Computed values

Q: What does optB88-vdW give for the Y2PtIn (110) surface (P4/mmm) (7.5 Å thick film) (remark: doubtful)?
A: The density of states within about 0.2 eV of the Fermi level is 0.945 states/eV per atom.

Task: estimate the r²SCAN+rVV10 result for MnCuGa (P-62m).
Answer: density of states within about 0.2 eV of the Fermi level 0.467 states/eV per atom, spin polarisation near the Fermi level -35.93 % and largest spin moment on one atom 3.776 μB

Q: What does HISS+SOC give for the (100) surface of La2ScGe2 (P4/mbm) (7.5 Å film)?
A: The density of states within about 0.2 eV of the Fermi level is 0.911 states/eV per atom.

Q: What does WC give for the Ti5Mo (001) surface (P-1) (6.6 Å thick film)?
A: The density of states within about 0.2 eV of the Fermi level is 1.890 states/eV per atom.

Q: What does DFT-PBEsol give for the (101) surface of Au4Cu (I4/mmm) (5.7 Å film)?
A: The density of states within about 0.2 eV of the Fermi level is 0.302 states/eV per atom.

Q: What does rVV10 give for an ultrathin sheet of Ti2SiAsTe2 (P-4m2) (1L)?
A: The density of states within about 0.2 eV of the Fermi level is 0.364 states/eV per atom.

Task: estimate the DFT (LDA) result for the V6Mo (100) surface (C2/m) (13.3 Å thick film).
Answer: density of states within about 0.2 eV of the Fermi level 1.475 states/eV per atom

Task: estimate the PBEsol+SOC result for ErCuGe (P6_3mc).
Answer: density of states within about 0.2 eV of the Fermi level 2.305 states/eV per atom, largest spin moment on one atom 2.437 μB and largest orbital moment on one atom, in size 3.256 μB

Q: What does optB86b-vdW give for a (100)-oriented slab of Ti2WB2 (roughly 9 angstroms thick, using the ordered phase's crystallographic axes)?
A: The density of states within about 0.2 eV of the Fermi level is 0.636 states/eV per atom.

Task: estimate the DFT-r2SCAN result for the D019 WIr3 (10-10) surface (9.5 Å thick film).
Answer: density of states within about 0.2 eV of the Fermi level 0.567 states/eV per atom

Q: What does WC give for the NbAuAl (110) surface (I4mm) (8.4 Å thick film)?
A: The density of states within about 0.2 eV of the Fermi level is 0.570 states/eV per atom.

Task: estimate the OFR2 result for Sr2Ca3Zn2 (C2/m).
Answer: density of states within about 0.2 eV of the Fermi level 1.136 states/eV per atom